Computed values

compound  space group  case  method  result  experimental value
O3-NaVO₂  -  -  r2SCAN+U  crystal density 4.21 g/cm3; formation energy ΔEcp relative to the most competing phases -51 meV atom⁻¹  -
Cu₁₁Ta₆O₂₆  P-1  -  r2SCAN+U  crystal density 7.14 g/cm3; formation energy ΔEcp relative to the most competing phases 117 meV atom⁻¹  -
Ni₃GeS  Pmc2₁  -  GGA-PBEsol  crystal density 7.05 g/cm3; formation energy ΔEcp relative to the most competing phases 44 meV atom⁻¹; Fermi-level density of states 0.50 per eV per atom  -
Sc₁₀Ge₃Sb₃  P-62m  -  r²SCAN  crystal density 4.99 g/cm3; formation energy ΔEcp relative to the most competing phases 30 meV atom⁻¹; E_coh 4.64 eV atom⁻¹; Fermi-level density of states 0.71 per eV per atom  -
V₂SiC  P6₃/mmc  -  r²SCAN  crystal density 5.27 g/cm3; formation energy ΔEcp relative to the most competing phases 41 meV atom⁻¹; E_coh 5.99 eV atom⁻¹; Fermi-level density of states 0.48 per eV per atom  -
Ti3Zn2O  P4132  -  r2SCAN+rVV10  crystal density 6.17 g/cm3; formation energy ΔEcp relative to the most competing phases -8 meV atom⁻¹; E_coh 4.67 eV atom⁻¹; Fermi-level density of states 0.70 per eV per atom  -
Ac2Hg2Sn3  Cmmm  -  r²SCAN  crystal density 9.43 g/cm3; E_coh 3.07 eV atom⁻¹; Fermi-level density of states 0.39 per eV per atom  -
TiZn₂Ge  P4/mmm  -  r²SCAN  crystal density 7.10 g/cm3; formation energy ΔEcp relative to the most competing phases 25 meV atom⁻¹; E_coh 3.18 eV atom⁻¹; Fermi-level density of states 0.28 per eV per atom  -
TiGe  P2₁3  without spin polarization  r²SCAN  crystal density 6.15 g/cm3; E_coh 4.75 eV atom⁻¹; Fermi-level density of states 0.914 per eV per atom  TiGe (orthorhombic, Pmm2): density = 5.86 g/cm³
Ti₃W₂  P4₂/mnm  -  r2SCAN+rVV10  crystal density 10.52 g/cm3; formation energy ΔEcp relative to the most competing phases 153 meV atom⁻¹; E_coh 6.20 eV atom⁻¹; Fermi-level density of states 0.88 per eV per atom  -
Zn4BeS5  I-4m2  -  r²SCAN  crystal density 3.87 g/cm3; formation energy ΔEcp relative to the most competing phases 21 meV atom⁻¹; E_coh 3.44 eV atom⁻¹  -
W₃Si₄  I4/mmm  -  r²SCAN  crystal density 11.47 g/cm3; formation energy ΔEcp relative to the most competing phases -3 meV atom⁻¹; E_coh 6.35 eV atom⁻¹; Fermi-level density of states 0.15 per eV per atom  -
MgNi₃O₆  P-1  -  r²SCAN  crystal density 4.85 g/cm3; formation energy ΔEcp relative to the most competing phases 34 meV atom⁻¹; E_coh 4.66 eV atom⁻¹  -
GaO  Imm2  -  r²SCAN  crystal density 4.65 g/cm3; formation energy ΔEcp relative to the most competing phases 37 meV atom⁻¹; E_coh 4.57 eV atom⁻¹  -
X2-Sc₂SiO₅  -  -  r²SCAN  crystal density 3.51 g/cm3; formation energy ΔEcp relative to the most competing phases 15 meV atom⁻¹; E_coh 6.92 eV atom⁻¹  density = 3.49 g/cm³
Zr₅Sn₃B  P6₃/mcm  -  r²SCAN  crystal density 7.40 g/cm3; formation energy ΔEcp relative to the most competing phases -32 meV atom⁻¹; E_coh 5.68 eV atom⁻¹; Fermi-level density of states 0.54 per eV per atom  -